[DFT-r2SCAN] V-Cr-Fe compound V6Cr5Fe [Immm]: fractional change in magnetic moment per fractional change in volume = 3.95, bulk modulus = 130 GPa
[DFT-r2SCAN] europium copper arsenide EuCu4As2 [R-3m]: fractional change in magnetic moment per fractional change in volume = 0.15, bulk modulus = 89.1 GPa